According to GFN1-xTB (tight binding), Si6SnC2Ge3 (space group Fmm2) has a transverse elastic wave velocity in the polycrystal of 3.174 km/s and a Debye temperature ΘD from the average sound velocity of 392.2 K. According to r²SCAN, SrAu2ZnSn (space group I-4m2) has a ρ0λ along c of 20.73 10⁻¹⁶ Ω m². At the GGA-PBEsol level, FeNiAl2 (space group P4/mmm) (fixed FePdAl2 cell) shows a lowest zone-centre optic mode frequency (negative when imaginary) of 164.5 cm^-1. According to MS-B86bl, AlBNP (space group Pmm2) has a cell volume per atom of 11.3 Å³/atom.